formula & symmetry & case & theory & result \\
\hline
Y$_5$Sc$_3$P$_8$ & R-3m & - & DFT-r2SCAN & atomic volume 21 Å³ per atom \\
(010)-oriented Cs$_4$IrO$_4$ surface & C2/m & 10.0 Å film & DFT-r2SCAN & average nearest-neighbour interatomic distance 2.335 angstrom; height difference between the highest and lowest nuclei in the film 9.161 angstrom; shortest nearest-neighbor distance 1.884 angstrom \\